chromium bromide CrBr<sub>3</sub> in R-3, 2D form, 1L | DFT-LDA | valence band maximum below the vacuum level 6.30 eV
SiSn(10-10) in P6<sub>3</sub>mc, 3.7 Å thick hydrogen-passivated film | r²SCAN | valence band maximum below the vacuum level 5.03 eV